Computed values

| Formula | Space group | System | Functional | Remark | Result |
|---|---|---|---|---|---|
| AgIn5Se8 | P-42m | Sn on In's site, site 4m at 0 0.5 0.25, in the growth that favours it most | r²SCAN+rVV10 with HSE06 band edges | - | formation energy with Fermi level at valence band top (charge +1) -0.29 eV; formation energy with Fermi level at valence band top (charge 0) 0.85 eV; formation energy with Fermi level at valence band top (charge -1) 2.07 eV |
| Hf1 Se3 Tl2 | P2₁/m | vacant Tl site (Va_Tl), 2e (0.06, 0.25, 0.16), under optimal growth conditions for forming this defect | r²SCAN+rVV10 with HSE06 band edges | - | formation energy with Fermi level at valence band top (charge 0) 0.22 eV; formation energy with Fermi level at valence band top (charge -1) 0.23 eV |
| Cs2Ac2ZrSe6 | C2/m | interstitial H, in the growth that favours it most | r²SCAN+rVV10 with HSE06 band edges | - | formation energy with Fermi level at valence band top (charge +1) 0.07 eV; formation energy with Fermi level at valence band top (charge -1) 3.39 eV |
| Bi1 Se2 | C2/m | O dopant on a Se site (O_Se), 4i site at (0.31, 0, 0.38), under the growth conditions most favorable for the defect | r²SCAN+rVV10 with HSE06 band edges | - | formation energy with Fermi level at valence band top (charge +2) 1.43 eV; formation energy with Fermi level at valence band top (charge 0) 0.68 eV; formation energy with Fermi level at valence band top (charge -2) 2.61 eV |
| Ba1 Mg3 N4 Ti1 | Cm | antisite Mg on the Ba sublattice (Mg_Ba), in the growth limit that most favours this defect | r²SCAN with HSE06 band edges | - | formation energy with Fermi level at valence band top (charge 0) 1.71 eV; formation energy with Fermi level at valence band top (charge -1) 4.60 eV; formation energy with Fermi level at valence band top (charge -2) 8.36 eV |
| BaZn3V2O8(OH)2 | R-3m | K on Ba's site, in the growth that favours it most | r²SCAN with HSE06 band edges | further charges may be stable; By its imaginary polar vibration the perfect crystal would distort at 0 K, and these numbers are for the undistorted form | formation energy with Fermi level at valence band top (charge -1) 2.12 eV |
| Li1 Se2 Tb1 | R3̄m | Mn dopant on a Li site (Mn_Li), in the growth limit that most favours this defect | r²SCAN with HSE06 band edges | further charges may be stable | formation energy with Fermi level at valence band top (charge +1) -1.70 eV |
| CaMg3SiN4 | I41/a | Mg vacancy, site 16f at 0.02 0.09 0.06, in the growth that favours it most | r²SCAN with HSE06 band edges | further charges may be stable | formation energy with Fermi level at valence band top (charge -2) 6.39 eV |
| Mg1 O3 Sn2 | Pnma | Co dopant on a Mg site (Co_Mg), in the growth limit that most favours this defect | r²SCAN with HSE06 band edges | - | formation energy with Fermi level at valence band top (charge +1) 0.99 eV; formation energy with Fermi level at valence band top (charge 0) 0.57 eV; formation energy with Fermi level at valence band top (charge -1) 2.06 eV; formation energy with Fermi level at valence band top (charge -2) 3.89 eV; formation energy with Fermi level at valence band top (charge -3) 6.18 eV |
| Mg2HgTe3 | Cc | interstitial Te, in the growth that favours it most | r²SCAN+rVV10 with HSE06 band edges | further charges may be stable | formation energy with Fermi level at valence band top (charge -2) 6.12 eV |
| As6 O24 Sr1 Zr4 | R3̄ | F dopant on an O site (F_O), 18f (0.08, 0.22, 0.7), growth conditions giving the lowest defect formation energy | r²SCAN with HSE06 band edges | - | formation energy with Fermi level at valence band top (charge +1) -2.09 eV; formation energy with Fermi level at valence band top (charge -1) 3.96 eV |
| Cu2In2SeS3 | C2 | N on S's site, site 2b at 0 0.21 0.5, in the growth that favours it most | r²SCAN with HSE06 band edges | - | formation energy with Fermi level at valence band top (charge 0) 3.03 eV; formation energy with Fermi level at valence band top (charge -1) 3.21 eV |